First-principles data

HSE06 hybrid DFT gives V_O near the SiO$_{2}$/4H-SiC interface, polar (0001) and (000-1) faces (interface 2 between 4H-SiC (C face, (000-1)) and amorphous SiO$_{2}$, 3.8 Å into the SiO$_{2}$, 2 Si nearest neighbours) (remark: one site in one model; a metastable level; this method missed its lab check) a position of the +2/+1 charge transition level relative to the valence-band maximum of 4H-SiC of 2.13 eV, a thermodynamic charge-transition level ε(+2/+1) below the conduction-band minimum of 4H-SiC of 1.00 eV, an ε(+2/+1) − E$_{VBM}$, a-SiO$_{2}$ of 4.34 eV, a trap level (+2/+1) below E$_{C}$ of a-SiO$_{2}$ of 3.13 eV, a position of the +1/0 charge transition level relative to the valence-band maximum of 4H-SiC of 0.81 eV and a thermodynamic charge-transition level ε(+1/0) below the conduction-band minimum of 4H-SiC of 2.33 eV. HSE06 hybrid DFT gives an O vacancy near the interface of Al2O3 on 4H-SiC(0001) (2.2 Å into the amorphous Al2O3 from interface 2, the C face, (000-1), of 4H-SiC against Al2O3, at a site bonded to 3 Al) (remark: one site in one model; a metastable level; includes a wider rearrangement of the stack; this method missed its lab check) a position of the +1/0 charge transition level relative to the valence-band maximum of 4H-SiC of 1.74 eV, a thermodynamic charge-transition level ε(+1/0) below the conduction-band minimum of 4H-SiC of 1.40 eV, an ε(+1/0) − E$_{VBM}$, a-Al$_{2}$O$_{3}$ of 3.99 eV and a trap level (+1/0) below E$_{C}$ of a-Al$_{2}$O$_{3}$ of 1.45 eV.